Computed values

C$_2$H$_5$KN$_3$O$_3$PS$_2$ in P-1; r2SCAN and r2SCAN+rVV10; electronic permittivity 2.88; ionic permittivity 1.87; refractive index 1.70; birefringence 0.124; reflectance below the gap 0.067; electronic polarisability 20.2 Å³ per formula unit